1. Al₂BeTe₃Se in P1, no. 1: DFT (PBEsol) (remark: doubtful) directionally averaged hole effective mass (harmonic mean) 0.311 m_0